Simulation summary

Calculations on a surface Zr atom (bonded to 6 O, and to S of the adsorbate; 1.7 Å below the adsorbate-free surface's top heavy atom) beside reacted EtSH (split into C2H5S (on Zr) and H (on O)) on ZrO2(-111) (monoclinic, hydroxylated, bridging OH at 4.5 nm⁻²) (adsorbed at a surface density of 0.75 × 10¹⁴ per cm²) with r2SCAN on r2SCAN+rVV10 geometries (remark: other products may be lower) yield a ground-state QTAIM charge of Zr of 2.58 e and a Bader charge on Zr in the core-hole state, including the charge of the hole of 2.57 e.